[LDA] MoRu3 in P63/mmc: D(E) averaged from about 0.4 eV below to about 0.4 eV above EF = 0.907 states/eV per atom
[LDA] Ru2Pt in R32: D(E) averaged from about 0.4 eV below to about 0.4 eV above EF = 1.162 states/eV per atom
[PBEsol] theta-CuGa2, Al dopant on a Ga site, 12.5% Al: D(E) averaged from about 0.4 eV below to about 0.4 eV above EF = 0.259 states/eV per atom
[PBEsol] SnGe3 in P-4m2, neutral Li interstitial defect, 32-atom cell: D(E) averaged from about 0.4 eV below to about 0.4 eV above EF = 0.119 states/eV per atom